r²SCAN+rVV10 run on BiSe2 (C2/m) finished: B/G ratio = 2.78, v_l = 2.40 km/s, transverse sound velocity = 1.18 km/s, v_m = 1.33 km/s, θ_D = 128 K, minimum phonon thermal conductivity = 0.28 W m-1 K-1
r2SCAN run on ErAu3Al7 (No. 167) (remark: metallic, and in good metals electrons carry most of the heat) finished: B/G ratio = 1.67, v_l = 5.07 km/s, transverse sound velocity = 2.92 km/s, v_m = 3.25 km/s, θ_D = 371 K, minimum phonon thermal conductivity = 0.89 W m-1 K-1
r²SCAN+U run on BaYCoMnO5 (No. 8) (remark: metallic, and in good metals electrons carry most of the heat) finished: B/G ratio = 2.02, v_l = 6.22 km/s, transverse sound velocity = 3.40 km/s, v_m = 3.79 km/s, θ_D = 482 K, minimum phonon thermal conductivity = 1.3 W m-1 K-1
r2SCAN run on SrMg6Zn3 (P21/m) (remark: metallic, and in good metals electrons carry most of the heat) finished: B/G ratio = 1.78, v_l = 4.74 km/s, transverse sound velocity = 2.69 km/s, v_m = 2.99 km/s, θ_D = 317 K, minimum phonon thermal conductivity = 0.71 W m-1 K-1
r2SCAN run on V3Mn2Ru (No. 123) (remark: metallic, and in good metals electrons carry most of the heat) finished: B/G ratio = 1.25, v_l = 5.68 km/s, transverse sound velocity = 3.53 km/s, v_m = 3.89 km/s, θ_D = 488 K, minimum phonon thermal conductivity = 1.3 W m-1 K-1
r2SCAN run on ScMg3Co8 (No. 156) (remark: metallic, and in good metals electrons carry most of the heat) finished: B/G ratio = 2.63, v_l = 5.65 km/s, transverse sound velocity = 2.84 km/s, v_m = 3.18 km/s, θ_D = 400 K, minimum phonon thermal conductivity = 1.1 W m-1 K-1
r²SCAN+rVV10 run on La5Y3P8 (No. 166) (remark: metallic, and in good metals electrons carry most of the heat) finished: B/G ratio = 1.54, v_l = 5.59 km/s, transverse sound velocity = 3.30 km/s, v_m = 3.66 km/s, θ_D = 368 K, minimum phonon thermal conductivity = 0.78 W m-1 K-1
r2SCAN run on Ba3Al2N4 (No. 15) finished: B/G ratio = 1.99, v_l = 4.88 km/s, transverse sound velocity = 2.68 km/s, v_m = 2.99 km/s, θ_D = 342 K, minimum phonon thermal conductivity = 0.85 W m-1 K-1
r2SCAN run on ScHf2CuAu2Zn3 (Amm2) (remark: metallic, and in good metals electrons carry most of the heat) finished: B/G ratio = 3.30, v_l = 4.00 km/s, transverse sound velocity = 1.86 km/s, v_m = 2.09 km/s, θ_D = 242 K, minimum phonon thermal conductivity = 0.65 W m-1 K-1
r2SCAN run on Nd5As2O10Cl (No. 12) finished: B/G ratio = 2.47, v_l = 5.02 km/s, transverse sound velocity = 2.57 km/s, v_m = 2.88 km/s, θ_D = 341 K, minimum phonon thermal conductivity = 0.89 W m-1 K-1
r²SCAN+rVV10 run on CsYZnTe3 (No. 63) finished: B/G ratio = 1.56, v_l = 2.85 km/s, transverse sound velocity = 1.68 km/s, v_m = 1.86 km/s, θ_D = 168 K, minimum phonon thermal conductivity = 0.32 W m-1 K-1
r²SCAN+rVV10 run on Ga2Te3 (No. 44) finished: B/G ratio = 1.58, v_l = 3.16 km/s, transverse sound velocity = 1.85 km/s, v_m = 2.05 km/s, θ_D = 194 K, minimum phonon thermal conductivity = 0.38 W m-1 K-1; vs measured: Ga2Te3 (zinc-blende, F-43m): Debye temperature = 245 K (polycrystal, from elastic constants, sound velocities)
r2SCAN run on TiRuPtGa (No. 119) (remark: metallic, and in good metals electrons carry most of the heat) finished: B/G ratio = 2.29, v_l = 5.45 km/s, transverse sound velocity = 2.87 km/s, v_m = 3.21 km/s, θ_D = 392 K, minimum phonon thermal conductivity = 1.1 W m-1 K-1
r2SCAN run on CaZn11Al (No. 12) (remark: metallic, and in good metals electrons carry most of the heat) finished: B/G ratio = 1.51, v_l = 4.88 km/s, transverse sound velocity = 2.90 km/s, v_m = 3.21 km/s, θ_D = 383 K, minimum phonon thermal conductivity = 0.95 W m-1 K-1
r2SCAN run on Zn4MnS5 (No. 8) finished: B/G ratio = 2.41, v_l = 5.41 km/s, transverse sound velocity = 2.79 km/s, v_m = 3.13 km/s, θ_D = 343 K, minimum phonon thermal conductivity = 0.83 W m-1 K-1
r2SCAN run on PtAu2Sn3 (No. 167) (remark: metallic, and in good metals electrons carry most of the heat) finished: B/G ratio = 3.45, v_l = 3.46 km/s, transverse sound velocity = 1.58 km/s, v_m = 1.78 km/s, θ_D = 190 K, minimum phonon thermal conductivity = 0.47 W m-1 K-1